We ran r2SCAN+rVV10 on a free-standing (011) film of 8 cation layers cut from polar orthorhombic (Pca21) ZrO2 (polar axis c, with 5 H2O taken up on each face per 38 Å² cell) (remark: not checked against measurements) and found that its bulk-normalized polar displacement at the slab center (component along the bulk polarization) is 65 %, its magnitude of the in-plane cation off-centering relative to the anions at the slab center is 0.197 Å and its cation off-centering with respect to the anion sublattice in the middle of the film, toward the positive face is 0.069 Å.

When a slab model of the orthorhombic Pca21 HfO2 (111) surface (free-standing, 5 cation layers) (polar axis c, with 4 HF taken up on each face per 45 Å² cell) is calculated with r2SCAN+rVV10 (remark: not checked against measurements), the bulk-normalized polar displacement at the slab center (component along the bulk polarization) is 77 %, the magnitude of the in-plane cation off-centering relative to the anions at the slab center is 0.224 Å and the cation off-centering with respect to the anion sublattice in the middle of the film, toward the positive face is 0.066 Å.

When a free-standing (111) film of 5 cation layers cut from polar orthorhombic (Pca21) Hf0.5Zr0.5O2 (polar axis c, Hf and Zr in alternate planes, at +3% biaxial strain, with 1 × (OH⁻ added on the positive face and H⁺ added on the negative face) per 48 Å² cell) is calculated with r2SCAN+rVV10 (remark: not checked against measurements), the bulk-normalized polar displacement at the slab center (component along the bulk polarization) is 112 %, the magnitude of the in-plane cation off-centering relative to the anions at the slab center is 0.224 Å and the cation off-centering with respect to the anion sublattice in the middle of the film, toward the positive face is 0.158 Å.